Simulation summary

According to rev-vdW-DF2 on r²SCAN+rVV10 geometries, the reaction P-O + H2O → P-OH + H-O of one molecule with one P-O bond in borophosphosilicate glass (BPSG) with 3 B and 2 P atoms per 14 Si atoms (Si28B6P4O75 cell) (mean over 3 typical bonds) (remark: barely checked against measurements; the glass is a bond-switching model; probably about 0.2 eV too low, to judge by coupled cluster on molecules; the H passes by way of another atom; at some sites a higher saddle may lie on the way) has an E_TS (vs. free gas + empty glass) of 1.20 eV.
At the DFT-r2SCAN level, a Zn atom (bonded to 5 O; 3.53 Å from the defect) at an O vacancy (charge 0; the missing O was bonded to 1 In and 3 Ga; nearest metals In at 1.8 Å, Ga at 2.0 Å, Ga at 2.3 Å, Ga at 2.3 Å and Zn at 3.5 Å) in amorphous multicomponent oxide with In, Ga and Zn cations in a mole ratio of 2:3:1 (remark: not checked against measurements; a learned potential made the glass; with the core hole its sign may differ) shows a Zn 1s binding energy shift without final-state effects, relative to the Zn average in the defect-free film of 0.42 eV and a Zn 1s binding energy shift in the initial-state approximation, relative to the same atom without the defect of -0.17 eV.
According to ωB97M-V//ωB97X-D3(BJ), the gas-phase dissociative ionization e⁻ + ZnCpCl → ZnCl + Cp⁺ + 2 e⁻ (remark: not checked against measurements) has a thermochemical reaction threshold ΔE(0 K) of 11.24 eV.
According to CCSD(T)//ωB97X-D3(BJ), WCl3(NH2) → WCl3 + NH2 (gas phase) (remark: not checked against measurements) has a bond dissociation energy at 0 K of 3.55 eV.
According to DFT-r2SCAN, the Li–Li complex (Li_Ga–Li_i) in wurtzite gallium mononitride (charge -1, Cs symmetry, local vibrational mode: the 2nd highest of 9 found about its light atoms, mainly a stretch of N-Li) (remark: further local modes may be missing; may lie within the host's longitudinal optical band) has an isotope shift of the harmonic wavenumber (⁶Li in place of ⁷Li at both of the defect's Li) of 10.6 cm-1 and a harmonic wavenumber shift Δν for ¹⁵N-for-¹⁴N substitution at one nitrogen atom 1.90 Å from the defect's lithium of -12.2 cm⁻¹.
At the DD-r²SCAN level, substitutional Mg (MgC) in cubic diamond (carbon) (in its lowest form at each charge) shows an Ω_rel at q = 0 of 10.6 Å3, a biaxial strain coefficient of the defect formation energy ((001) plane, tensile positive), lowest value over all orientations, charge state 0 of -595 meV/%, a biaxial strain coefficient of the defect formation energy ((001) plane, tensile positive), highest value over all orientations, charge state 0 of -536 meV/%, a minimum ∂E_form/∂ε over orientations, uniaxial tension along [110] with lateral relaxation, charge state 0 of -324 meV/% and a strain sensitivity of the defect formation energy under [110] uniaxial tensile stress, signed maximum over orientations (q = 0) of -265 meV/%.
According to scalar-relativistic PBE0, a single gas-phase pair of neutral P and Nb atoms (lowest electronic state found, relative to the separate atoms) (remark: not checked against measurements) has an energy relative to the separated atoms at R = 1.8 Å of -1.518 eV and an energy relative to the separated atoms at R = 2 Å of -3.428 eV.
At the LAK on r²SCAN geometries level, an In atom (bonded to 5 O at 2.12 to 2.17 Å) in amorphous In-Ga-Zn oxide (In:Ga:Zn = 3:1:1) (defect-free, quenched sample 3) (remark: such values missed their lab check, which had only other elements; a learned potential made the glass) shows a ¹¹⁵In C_Q of 222 MHz.